At the rev-vdW-DF2 level, an ordered monolayer of the phosphonic acid C12H11O3P (R-PO(OH)2 → RPO3H* + H*, R = biphenyl-4-yl, H* on a surface anion) on clean GaN(10-10) (2-molecule cell, 2.43 molecules/nm²) (remark: this kind of calculation missed its lab check; such changes were mostly too negative; protons moved, so the layer isn't quite the equation's product) shows a coating-induced vacuum level shift without band bending of 1.10 eV.

According to BEEF-vdW on rev-vdW-DF2 geometries, an ordered monolayer of the amine C8H19N (R-NH2 → RNH2*, R = octyl) on clean AlN(10-10) (2-molecule cell, 2.59 molecules/nm²) (remark: this kind of calculation missed its lab check; such changes were mostly too negative; protons moved, so the layer isn't quite the equation's product) has a coating-induced vacuum level shift without band bending of -0.85 eV.

At the optB88-vdW on rev-vdW-DF2 geometries level, an ordered monolayer of the aminosilane C10H16F9NSi (O-H* + R-SiMe2(NMe2) → O-SiMe2R* + HNMe2, R = 1H,1H,2H,2H-perfluorohexyl) on OH-terminated α-Al2O3(0001) with a bridging OH density of 15.3 nm⁻² (2-molecule cell, 3.41 molecules/nm²) (remark: this kind of calculation missed its lab check; such changes were mostly too negative) shows a coating-induced vacuum level shift without band bending of 2.37 eV.

At the BEEF-vdW on rev-vdW-DF2 geometries level, an ordered monolayer of the aminosilane C11H19NSi (O-H* + R-SiMe2(NMe2) → O-SiMe2R* + HNMe2, R = benzyl) on 4H-SiC(0001):OH, with a 1:1 ratio of OH to top-layer Si atoms (2-molecule cell, 3.05 molecules/nm²) (remark: this kind of calculation missed its lab check; on the hexagonally stacked one of this polytype's two terraces; such changes were mostly too negative; the uncoated slab has two close forms, which differ in work function) shows a coating-induced vacuum level shift without band bending of -0.15 eV.

At the BEEF-vdW on rev-vdW-DF2 geometries level, an ordered monolayer of the carboxylic acid C3H6O2 (R-COOH → RCOO* + H*, R = ethyl, H* on a surface anion) on bare rutile SnO2(110) (3.11 molecules per nm², 2 per cell) (remark: this kind of calculation missed its lab check; sensitive to the slab's thickness; such changes were mostly too negative) shows a coating-induced vacuum level shift without band bending of -1.87 eV.

According to BEEF-vdW on rev-vdW-DF2 geometries, an ordered monolayer of the carboxylic acid C5H10O2 (R-COOH → RCOO* + H*, R = butyl, H* on a surface anion) on clean rutile GeO2 (110) surface (3-molecule cell, 4.2 molecules/nm²) (remark: this kind of calculation missed its lab check; sensitive to the slab's thickness; such changes were mostly too negative; protons moved, so the layer isn't quite the equation's product) has a coating-induced vacuum level shift without band bending of -2.48 eV.

At the BEEF-vdW on rev-vdW-DF2 geometries level, an ordered monolayer of the amine C8H19N (R-NH2 → RNH2*, R = octyl) on bare m-ZrO2(001) surface (1-molecule cell, 3.73 molecules/nm²) (remark: this kind of calculation missed its lab check; such changes were mostly too negative; the surface may rebuild to a lower form) shows a coating-induced vacuum level shift without band bending of -2.32 eV.

According to optB88-vdW on rev-vdW-DF2 geometries, an ordered monolayer of the phosphonic acid C6H2F5O3P (R-PO(OH)2 → RPO3H* + ½ H2, R = pentafluorophenyl) on clean Ta(110) (2-molecule cell, 4.35 molecules/nm²) (remark: this kind of calculation missed its lab check; such changes were mostly too negative; noisy by about 0.05 eV) has a WF shift vs. uncoated substrate of -1.06 eV.

At the BEEF-vdW on rev-vdW-DF2 geometries level, an ordered monolayer of C6H6O (R-OH → RO* + H*, R = phenyl, H* on a surface anion) on clean rutile TiO2 (110) surface (2-molecule cell, 3.49 molecules/nm²) (remark: this kind of calculation missed its lab check; sensitive to the slab's thickness; such changes were mostly too negative) shows a coating-induced vacuum level shift without band bending of -0.98 eV.

According to r2SCAN+rVV10 on rev-vdW-DF2 geometries, an ordered monolayer of the thiol C6HF5S (R-SH → RS* + H*, R = pentafluorophenyl, H* on a surface anion) on bare m-HfO2(001) surface (2-molecule cell, 3.79 molecules/nm²) (remark: this kind of calculation missed its lab check; such changes were mostly too negative; the surface may rebuild to a lower form) has a coating-induced vacuum level shift without band bending of 0.53 eV.

At the optB88-vdW on rev-vdW-DF2 geometries level, an ordered monolayer of the phosphonic acid C8H19O3P (R-PO(OH)2 → RPO3* + H2, R = octyl) on clean Rh(111) (1-molecule cell, 4.02 molecules/nm²) (remark: this kind of calculation missed its lab check; such changes were mostly too negative; noisy by about 0.05 eV) shows a WF shift vs. uncoated substrate of -0.99 eV.

According to optB88-vdW on rev-vdW-DF2 geometries, an ordered monolayer of the amine C8H19N (R-NH2 → RNH2*, R = octyl) on clean Ag(111) (2-molecule cell, 5.56 molecules/nm²) (remark: this kind of calculation missed its lab check; such changes were mostly too negative; noisy by about 0.05 eV; not every molecule is bonded to the surface) has a WF shift vs. uncoated substrate of -1.77 eV.

According to rev-vdW-DF2, an ordered monolayer of the phosphonic acid C11H25O3P (R-PO(OH)2 → RPO3H* + ½ H2, R = undecyl) on clean Ni(111) (1-molecule cell, 3.85 molecules/nm²) (remark: this kind of calculation missed its lab check; such changes were mostly too negative) has a WF shift vs. uncoated substrate of -1.06 eV.

At the optB88-vdW on rev-vdW-DF2 geometries level, an ordered monolayer of the sulfonic acid C4H10O3S (R-SO3H → RSO3* + H*, R = butyl, H* on a surface anion) on clean MgO(100) (2-molecule cell, 3.25 molecules/nm²) (remark: this kind of calculation missed its lab check; such changes were mostly too negative) shows a coating-induced vacuum level shift without band bending of 1.29 eV.

At the r2SCAN+rVV10 on rev-vdW-DF2 geometries level, an ordered monolayer of the alcohol C10H5F17O (R-OH → RO* + ½ H2, R = 1H,1H,2H,2H-perfluorodecyl) on clean Mo(110) (1-molecule cell, 2.38 molecules/nm²) (remark: this kind of calculation missed its lab check; such changes were mostly too negative) shows a WF shift vs. uncoated substrate of -0.73 eV.

According to BEEF-vdW on rev-vdW-DF2 geometries, an ordered monolayer of C6H6O (R-OH → RO* + ½ H2, R = phenyl) on bare Pt(111) (4.28 molecules per nm², 2 per cell) (remark: this kind of calculation missed its lab check; such changes were mostly too negative) has a WF shift vs. uncoated substrate of -1.25 eV.